First-principles data

r2SCAN+rVV10 predicts that a surface N atom (bonded to H and 2 Si; 0.3 Å below the adsorbate-free surface's top heavy atom) beside reacted SiH(NMe2)3 (split into C6H18N3Si (on N and Si) and H (on N)) on bare β-Si3N4 (0001) surface (coverage = 0.67/nm2) (remark: the surface is metastable, as it has a lower form; other products may be lower) has a length of the N–H bond of 1.01 Å, a length of the shortest nitrogen–silicon bond of 1.69 Å and a longest N–Si bond length of 1.74 Å.